Simulation summary

Compound, System, Theory, Remark, ¹⁷O quadrupolar coupling constant C_Q [MHz], Electric-field-gradient (EFG) asymmetry η
"a-InGaZnO4 (low density, 4.75 g/cc)", "O atom (bonded to 2 In, 1 Ga and 1 Zn; 3.06 Å from the defect) at interstitial H (charge -1; as a hydroxyl; nearest metals Zn at 2.5 Å, In at 2.6 Å, Zn at 2.6 Å, In at 3.0 Å and Zn at 3.0 Å)", DFT-r2SCAN, "such values missed their lab check; a learned potential made the glass; it may ionize in a larger cell; metals trap two of the electrons, and in HSE06 such forms are almost never as stable as charge +1", -2.52, 0.62